First-principles data

Sr2CoO2Cl2 (I4/mmm) by r²SCAN+U → electron effective mass m_n* (density of states) 8.6 m₀, effective density of states for electrons at T = 300 K 6.3e+20 cm⁻³, energy offset of the next same-spin conduction band 0.71 eV, effective hole mass 0.89 m₀, hole DOS effective mass 3.2 m₀, valence band effective density of states N_v at 300 K 1.4e+20 cm⁻³
ScAu (Pm-3m, #221) by r²SCAN → optical dielectric constant (real part, 633 nm) -3.0, imaginary part of the relative permittivity at 633 nm 5.6